{"formula": "Si vacancy near the interface of SiO2 on Si(001) under 1.5% biaxial tension", "case": "7.6 Å into the Si from interface 1, at a site bonded to 4 Si", "xc": "HISS", "remark": "one site in one model; one charge is only metastable; the defect moves or rebonds away from this site; the same calculation in HSE06 missed its lab check", "thermodynamic charge-state transition energy (-1/-2) from the top of the silicon valence band [eV]": 1.30}